First-principles data

silicon, monovacancy (Va_Si), charge -1, spin 1/2, about C2v symmetry, nucleus: Si with 4 Si at 2.35 to 2.36 Å, 3.99 Å from the atom with the most spin, mean of 4 alike
functional: DD-PBE0 on HSE06 geometries
remark: not the lowest state that a search found; the ground state is unsure; the isotropic part lacks core polarization
²⁹Si isotropic hyperfine coupling constant: -11.7 MHz
silicon-29 dipolar hyperfine coupling constant (A∥ − A_iso)/2: -2.18 MHz